First-principles data

Crystal; Space group; System; Functional; Remark; Surface energy γ [J/m2]
W₁₁Al₄; P-1, #2; (001) surface; r2SCAN meta-GGA; -; 2.87
CaSc₂Rh₃; P4/mmm, #123; (001) surface; r2SCAN meta-GGA; -; 1.19
Yb₃Ge₅; P-62m, #189; (10-10) surface; r2SCAN meta-GGA; perhaps lowered by a distortion; 0.91
Bi₃FeNb₁₂O₃₆; P1, #1; (10-2) surface; r2SCAN meta-GGA; may be polar; 0.76
ScCu; Pnma, #62; (101) surface; r2SCAN meta-GGA; -; 1.44
Zr₂TaGe₂; P4/mbm, #127; (201) surface; r2SCAN meta-GGA; -; 1.98
MgPtBi; F-43m, #216; (110) surface; r2SCAN meta-GGA; -; 0.84
MgCd₂S₃; Cmc2₁, #36; (010) surface; r2SCAN+rVV10; -; 0.60
AlSbO₃; R3m, #160; (10-10) surface; DFT-LDA; -; 1.20
Y₂IrO₆; P2₁/c, #14; (100) surface; r2SCAN meta-GGA; -; 0.87
CoNi₃Si₄; P2₁/m, #11; (011) surface, spin-paired calculation; r2SCAN meta-GGA; -; 2.06
FeCo₄Ga; P3m1, #156; (10-13) surface; r2SCAN meta-GGA; -; 2.25
Ca₂Mg₂Al₁₅; R-3m, #166; (01-15) surface; r2SCAN meta-GGA; -; 0.81
Fe₅CoGe₆; P2/m, #10; (101) surface; r2SCAN meta-GGA; -; 1.28
double perovskite LiLa₂RuO₆; -; (11-3) surface; r2SCAN meta-GGA; -; 1.16
SrLa₄Si₃O₁₃; P6₃, #173; (10-11) surface; r2SCAN meta-GGA; -; 1.20
La3Au3Bi4; I-43d; (100) surface; r2SCAN meta-GGA; -; 0.88
Ga₅As₃Te₃; Cm, #8; (13-1) surface; r2SCAN meta-GGA; may be polar; 0.56
L-LiTa₃O₈; -; (001) surface; r2SCAN meta-GGA; -; 0.95
VIr₂; I4₁/amd, #141; (118) surface; r2SCAN meta-GGA; -; 2.85
Sr₃Pd₂P₃; Cmcm, #63; (130) surface; r2SCAN meta-GGA; -; 0.78
Ni2ZnP; Pnma; (110) surface, no spin; r2SCAN meta-GGA; -; 1.48
Ti₆GaSb; Amm2, #38; (122) surface; r2SCAN meta-GGA; -; 1.63
Ba₃MgSi₂O₈; P-3, #147; (0001) surface; r2SCAN meta-GGA; may be polar; 1.04